Calculated properties

DFT (r2SCAN) gives trigonal V2ZrO6Br2 (P-3m1, no. 164) a formation energy per atom of -2.49 eV per atom.

r2SCAN+rVV10 gives orthorhombic ZrK2P2 (Ibam, no. 72) a formation energy per atom of -0.84 eV per atom.

r2SCAN+rVV10 gives PoCl4 (I41/amd) a formation energy per atom of -0.86 eV per atom.

r2SCAN+D4 gives ZnCl2 (P42/nmc) a formation energy per atom of -1.42 eV per atom. Experimentally, ZnCl2 (ZnCl2 type) has a formation enthalpy of -415 kJ/mol.

DFT (r2SCAN) predicts that cubic MnY2H6 (Fm-3m, no. 225) has a formation energy per atom of -0.56 eV per atom.

r2SCAN+D4 gives LiLuCl4 (P2/c) a formation energy per atom of -2.44 eV per atom.

r2SCAN+rVV10 predicts that NaHgP (P63/mmc) has a formation energy per atom of -0.27 eV per atom.

r2SCAN+rVV10 predicts that Pb3Br2Cl4 (P212121) has a formation energy per atom of -1.34 eV per atom.

DFT (PBEsol) gives LaF3 (P63/mmc) a formation energy per atom of -4.15 eV per atom. Experiment gives LaF3 (P-3c1) a formation enthalpy of -1700 kJ/mol.

DFT (PBE) gives trigonal Zr2Y2Te5 (P-3m1, no. 164) a formation energy per atom of -1.00 eV per atom.

DFT (r2SCAN) gives trigonal RbAs (P3121, no. 152) a formation energy per atom of -0.51 eV per atom.

DFT (r2SCAN) predicts that monoclinic NaGeBrF2 (P21/m, no. 11) has a formation energy per atom of -2.06 eV per atom.

DFT (r2SCAN) gives orthorhombic NbScB3 (Cmcm, no. 63) a formation energy per atom of -0.87 eV per atom.

DFT (PBEsol) predicts that Li2CoRhO4 (P2/m) has a formation energy per atom of -1.40 eV per atom.

DFT (r2SCAN) predicts that rhombohedral Pb2ScLu3Te2 (R3m, no. 160) has a formation energy per atom of -0.97 eV per atom.

DFT (r2SCAN) gives rhombohedral WTa2Bi2K2O12 (R-3, no. 148) a formation energy per atom of -2.31 eV per atom.

DFT (r2SCAN) gives tetragonal GaCo2Nb2Sb (P-4m2, no. 115) a formation energy per atom of -0.37 eV per atom.

r2SCAN+rVV10 predicts that LiWO2N (Cc) has a formation energy per atom of -1.80 eV per atom.

r2SCAN+rVV10 predicts that orthorhombic RhBaH2 (Cmcm, no. 63) has a formation energy per atom of -0.45 eV per atom.

DFT (r2SCAN) gives orthorhombic LuSI (Pmmn, no. 59) a formation energy per atom of -2.01 eV per atom.

r2SCAN+rVV10 gives cubic Al2HgO4 (Fd-3m, no. 227) a formation energy per atom of -2.43 eV per atom.

DFT (r2SCAN) predicts that ScRhH (P4/mmm) has a formation energy per atom of -0.78 eV per atom.

DFT (r2SCAN) predicts that Rb2Cr3Se4 (Cm) has a formation energy per atom of -0.96 eV per atom.

DFT (PBEsol) gives trigonal SnInTe (P3m1, no. 156) a formation energy per atom of -0.10 eV per atom.